r²SCAN molecular dynamics predicts that the recoil ejection of Hf from the surface of hydroxylated monoclinic HfO2(-111), with 2.3 terminal OH, 2.3 bridging OH and 2.3 H2O per nm² (kick along the outward normal to the Hf atom, which has 6 Hf-O bonds to the surface and lies 2.31 Å below the highest atom, 1.31 nm² cell at 0 K, one trajectory after a recoil of 20.85 eV, the departing fragment being the kicked atoms with any ligands that hung on them, less any that have broken away) (remark: may be off, as the trajectory didn't conserve energy well) has a departing fragment's kinetic energy normal to the surface at 122.8 fs of 2.43 eV, a departing fragment's kinetic energy normal to the surface at 155.8 fs of 1.75 eV, a departing fragment's kinetic energy normal to the surface at 194.89 fs of 1.21 eV, a departing fragment's kinetic energy normal to the surface at 249.37 fs of 0.76 eV, a departing fragment's kinetic energy normal to the surface at 298.88 fs of 1.65 eV and a departing fragment's kinetic energy normal to the surface at 346.42 fs of 0.63 eV.